Computed values

| Formula | Space group | Functional | Result |
|---|---|---|---|
| CsMn3O6 | C2/m | r2SCAN+U+rVV10 | formation energy -2.0 eV/atom |
| Na4(N3)I3 | R-3m | GGA-PBE | magnetic moment 0.0 μB/atom |
| tetragonal Au2Pt2S3 | I4_1/amd, tetragonal | r2SCAN+rVV10 | magnetic moment 0.0 μB/atom |
| rhombohedral TlLuC2O6 | R-3, rhombohedral | PBE0 | computed band gap 6.7 eV |